Computed values

Calculations on SiO2 (P1) (-1.2% biaxial strain in the (001) plane) with PBEsol yield an electron effective mass of 0.58 electron masses. In experiments on SiO2 (amorphous), the electron mass is 0.5 m_e (film, tunnelling effective mass, thermally grown thin oxide, Fowler-Nordheim tunnelling).
Calculations on intermetallic RuAg (P4/mmm) with r2SCAN (remark: doubtful) yield a volume of 16 Å³ per atom.
Calculations on AlSb (Cmcm) with PBE yield a density of states within about 0.4 eV of the Fermi level of 0.322 states/eV per atom.
Calculations on the yttrium copper oxide Y2CuO4 (I4/mmm) (in the unit cell of Y2AgO4) with PBEsol (remark: doubtful) yield a density of states within about 0.2 eV of the Fermi level of 0.148 states/eV per atom.
Calculations on zinc-blende SiSn with vdW-DF-cx yield a computed band gap of 0.5 eV.
Calculations on Al2Ge2S5 (P-3m1) with PET-MAD-S 1.6 (machine-learned potential) (remark: doubtful: it includes the strain energy of another functional's geometry) yield a formation energy of -0.7 eV per atom.
With RPBE+D3, we obtain for InB3P4 (P-43m) a volume of 15 Å³ per atom.
Calculations on MnPbF6 (P4/mmm) (on the lattice of HgPbF6) with PBE+D3(BJ) yield a density of states within about 0.2 eV of the Fermi level of 0.166 states/eV per atom, a spin polarisation near the Fermi level of 29.64 % and a largest spin moment on one atom of 3.460 μB.
With PBEsol, we obtain for the lanthanum scandium indium oxide LaScIn2O6 (R32) a density of 6.391 g/cm³, a mean distance to the nearest neighbour of 2.089 Å, a lattice constant a of 5.717 Å, a lattice constant c of 14.03 Å and a mean distance from the Sc site to its 3 nearest neighbours of 2.011 Å.
With PBE, we obtain for Zr2NTe (Pmm2) (+3% biaxial strain in the (100) plane) a volume of 19 Å³ per atom.
Calculations on the cadmium lithium germanide Cd2LiGe (F-43m) (pressurized to 4.5 GPa) with PBE yield a density of states within about 0.2 eV of the Fermi level of 0.398 states/eV per atom and a mean Fermi velocity of 9.240 10⁵ m/s.
With PBE, we obtain for the zirconium tin nitride ZrSn2N4 (Pm) a volume of 17 Å³ per atom.
With LDA, we obtain for the lithium iron hydride LiFeH4 (Cmmm) a volume of 7 Å³ per atom.
Calculations on the hafnium silicide HfSi (Cmmm) (in the unit cell of TiSi) with PBE yield a mean distance to the nearest neighbour of 2.632 Å and a mean distance from the Hf site to its 12 nearest neighbours of 2.753 Å.
With PBEsol, we obtain for intermetallic Ti2MoCu3 (P3m1) (remark: doubtful: it includes the strain energy of another functional's geometry) a formation energy of 0.2 eV per atom.
Calculations on the nickel indium antimonide Ni2InSb (P4/mmm) with PBE yield a mean Fermi velocity of 4.918 10⁵ m/s.
Calculations on BiCa4OP (I4mm) (in the unit cell of Ca4AsBiO) with PBEsol yield a computed band gap of 1.1 eV.
Calculations on the gold bismuth sulfide AuBiS4 (P2/m) with PBEsol yield a density of 6.483 g/cm³, a mean distance to the nearest neighbour of 2.364 Å, a lattice constant a of 5.181 Å, a lattice constant b of 3.742 Å, a lattice constant c of 7.059 Å and a β of the conventional cell of 91.56 °.
With PBEsol, we obtain for cubic KO3Ta (remark: doubtful) a hole mass (harmonic mean over directions) of 1.450 m_e.
With HSE06@PBE, we obtain for a nanosheet of As2S3 (+2% in-plane uniaxial strain perpendicular to the shortest lattice vector) an ionization energy of 6.3 eV.
With PBE+D3, we obtain for AsGa4P3 (P-4m2) (remark: without LO-TO splitting) a highest zone-center phonon of 372 cm⁻¹.
With SevenNet-0 (machine-learned potential), we obtain for GePbS4 (Cmmm) (remark: doubtful: it relaxed to a cell whose proportions differ from the given one's by over 8%; without LO-TO splitting) a highest zone-center phonon of 329 cm⁻¹.
With PBEsol, we obtain for intermetallic Fe2Pt2PdNi3 (Pmm2) (uniaxial ε_[001] = -4.5%, ε⊥ = 0) a magnetic moment of 1.1 μB per atom.
With PBEsol, we obtain for GeSiO4 (P21) (-1.5% uniaxial strain along [100]) (remark: doubtful) a hole mass (harmonic mean over directions) of 2.721 m_e.